Calculated properties

Task: estimate the r2SCAN on HSE06 geometries result for Zn on Ga's site in InGaZnO4 (P2/m) (Ga and Zn ordered in rows, charge 0, spin 1/2, about Cs symmetry).
Answer: total spin population on the Ga atoms -0.01 electrons, total spin population on the In atoms 0.00 electrons, total spin population on the O atoms 0.94 electrons and total spin population on the Zn atoms 0.07 electrons